1. orthorhombic ordered Zn0.25Hg0.75Se in #38: r2SCAN meta-GGA (remark: without LO-TO splitting) ω_max(Γ) 193 1/cm
2. tetragonal Pt2CuAl in #139: r2SCAN meta-GGA density of states N(E) averaged over approximately EF ± 0.2 eV 0.225 states/eV per atom, avg. Fermi velocity vF 10.14 10⁵ m/s, G_VRH 81.34 GPa, modulus of elasticity (Hill average) 217.2 GPa, relative energy E_rel (reference: P4/mmm structure) -12.72 meV atom⁻¹, ν (Hill average) 0.335